Calculated properties

Crystal	Symmetry	System	Functional	Result
B6N5Sb	Cm	-	PBEsol	ΔH_f -0.53 eV/atom
Li3As	I4/mmm	on the lattice of Li3Sb	PBEsol	mean nearest-neighbor separation 2.818 Å; mean distance between the arsenic site and the 8 closest atoms 2.818 Å
cristobalite-type GeO2	P41212	+1.6% biaxial strain in the (110) plane, other dimensions held	PBEsol	E_strain 0.517 meV/atom; half-trace of the in-plane stress tensor (compression negative) 0.727 GPa
MgPdTe4	P21/c	+1% biaxial strain in the (010) plane, other dimensions held	PBEsol	near-Fermi-level density of states (DOS, window half-width ≈ 0.4 eV) 0.456 states/eV per atom; E_strain 1.807 meV/atom; half-trace of the in-plane stress tensor (compression negative) 1.099 GPa